Calculated properties

## sulfur atom replacing aluminum at the Σ3 [1-10](112) symmetric tilt grain boundary in IrAl of CsCl type, solute concentration at the boundary of 1 atom/0.88 nm²
r2SCAN meta-GGA results
remark: not checked against measurements
ΔE<sub>seg</sub> for the lowest-energy segregation site, bulk IrAl substitutional reference (negative = attractive): -1.53 eV